Simulation summary

[ωB97M-V/C-PCM//B3LYP-D4] breaking of the Ga-O bond in a cluster model of Ga2O3, Ga(OH)2(H2O)-OGa(OH)2(H2O), on reaction with F⁻ in the aqueous phase, microsolvated by 3 extra waters, 1 mol/L etchant, metal binds the entering ligand first (remark: this method missed its lab check; the change with temperature is unreliable; the metal has fewer neighbors than in many solids, so may react far more easily than its film; the metal may hold too few waters; ωB97M-V's barriers on metals are below measured ones; forms with a further bridge, which can be much lower, were left out): log10 of the Eyring rate per bond in s⁻¹ (80 °C, 1 mol/L of etchant) = 9.1
[r2SCAN-D4/SMD//B3LYP-D4] Si-O bond breaking by HF in the water-solvated Si(OSiH3)(CH3)2-OSiH3 cluster model of a low-permittivity organosilicate, microsolvated by 3 extra waters, 1 mol/L etchant, associative route (remark: this method missed its lab check; the change with temperature is unreliable): log10 of the Eyring rate per bond in s⁻¹ (80 °C, 1 mol/L of etchant) = -1.0
[DLPNO-CCSD(T)/CBS//B3LYP-D4 plus ωB97M-V/SMD solvation] HF-induced scission of the Si–O linkage of Si(OH)3-OH in the aqueous phase, microsolvated by 2 extra waters, 1 mol/L etchant, associative route (remark: this method missed its lab check; the change with temperature is unreliable): log10 of the Eyring rate per bond in s⁻¹ (80 °C, 1 mol/L of etchant) = 0.1
[r2SCAN-D4/SMD//B3LYP-D4] breaking of the Ge-O bond in a cluster model of GeO2, Ge(OH)2F-OGe(OH)3, by HF with H3O⁺ participation in the aqueous phase, 3 additional explicit water molecules, 1 M preassociated etchant, associative pathway (remark: this method missed its lab check; the change with temperature is unreliable): log10 of the Eyring rate per bond in s⁻¹ (80 °C, 1 mol/L of preassociated etchant) = 7.7
[LC-ωPBE-D3(BJ)/SMD//B3LYP-D4] OH⁻ attack on Si(SiH3)3–F (molecular model of silicon after a halogen etch) in water with rupture of the Si–F bond, microsolvated by 4 extra waters, 1 mol/L etchant, associative route (remark: this method missed its lab check; the change with temperature is unreliable): log10 of the Eyring rate per bond in s⁻¹ (80 °C, 1 mol/L of etchant) = 9.1
[LC-ωPBE-D3(BJ)/SMD//B3LYP-D4] aqueous oxidation of the Si-H bond of Si(SiH3)(NH2)(OH)-H (a cluster model of silicon with nitrogen) by HO2⁻, with 3 extra water molecules treated explicitly, 1 mol L⁻¹ etchant, oxidation via a multistep mechanism (remark: this method missed its lab check; the change with temperature is unreliable; probably overstates the barrier, as another protonated group would leave first): log10 of the Eyring rate per bond in s⁻¹ (80 °C, 1 mol/L of etchant) = 0.3
[r2SCAN-D4/SMD//B3LYP-D4] the aqueous cleavage of the Sn-O bond of Sn(OH)3-OSn(OH)2CH3 (a cluster model of a tin-oxo resist) by HF2⁻, 3 further explicit waters, etchant at 1 mol/L, a path on which the metal first binds the new group (remark: this method missed its lab check; the change with temperature is unreliable; another path, with a much lower barrier, may be taken instead; the metal has fewer neighbors than in many solids, so may react far more easily than its film; the metal may hold too few waters; ωB97M-V's barriers on metals are below measured ones; forms with a further bridge, which can be much lower, were left out): log10 of the Eyring rate per bond in s⁻¹ (80 °C, 1 mol/L of etchant) = 7.0
[r2SCAN-D4/SMD//B3LYP-D4] aqueous cleavage of the Si-H bond of SiH(SiH3)2-H (a cluster model of silicon) by water (helped by ethylenediamine), microsolvated by 3 extra waters, 1 mol/L etchant, associative route (remark: this method missed its lab check; the change with temperature is unreliable): log10 of the Eyring rate per bond in s⁻¹ (80 °C, 1 mol/L of etchant) = 1.4